{"compound": "CuInSnSe4", "space_group": "I-4", "system": "interstitial Cd", "method": "r²SCAN, against HSE06's band edges", "donor level below the CBM [eV]": 0.19, "depth of the defect's deepest level from the nearer band edge [eV]": 0.19}
{"compound": "Cu2CdGeSeS3", "space_group": "#8", "system": "Cu_i", "method": "r²SCAN, against HSE06's band edges", "donor level below the CBM [eV]": 0.13, "acceptor level position above Ev [eV]": 1.28, "depth of the defect's deepest level from the nearer band edge [eV]": 0.13}
{"compound": "Zn2GaO2N", "space_group": "#36", "system": "Zn_i", "method": "a hydrogen-like model (on r²SCAN's band mass)", "remark": "a hydrogen-like estimate", "donor level below the CBM [eV]": 0.03, "depth of the defect's deepest level from the nearer band edge [eV]": 0.11}
{"compound": "mercury cadmium sulfide HgCd2S3", "space_group": "#9", "system": "Na_Hg", "method": "r²SCAN+rVV10, against HSE06's band edges", "donor level below the CBM [eV]": 1.39, "acceptor level position above Ev [eV]": 0.13, "depth of the defect's deepest level from the nearer band edge [eV]": 0.13}